Simulation summary

[PBE+D3(BJ)] InGaZnO₄ (R3m, No. 160), cadmium replacing gallium, 1 in 4 (remark: doubtful: it includes the strain energy of another functional's geometry): substitution energy = 3.61 eV
[DFT-PBEsol] NaLuS₂ (R-3m, No. 166), nitrogen replacing sulfur, 1 in 14: substitution energy = 3.25 eV
[DFT-PBEsol] SrAg₄Sb₂ (R-3m, No. 166), selenium replacing antimony, 1 in 8: substitution energy = -0.35 eV
[DFT (LDA)] Zn6S2Se3Te (Pm), P substituting for Se (site 3 of 3), 1 in 6 (remark: doubtful: it includes the strain energy of another functional's geometry): substitution energy = 1.52 eV
[rev-vdW-DF2] ZrWS3Se (P3m1), Fe substituting for W, 1 in 4: substitution energy = 2.43 eV
[PET-OMat-S (machine-learned potential)] HfSn₂GeO₈ (Immm, No. 71), indium replacing tin, 1 in 4: substitution energy = 2.12 eV
[PBE+D3(BJ)] cubic Na₃Bi, tellurium replacing bismuth, 1 in 8 (remark: doubtful: it includes the strain energy of another functional's geometry): substitution energy = -0.72 eV
[DFT-PBEsol] B2 CoAl (Pm-3m), Mo substituting for Al, 1 in 16: substitution energy = 2.03 eV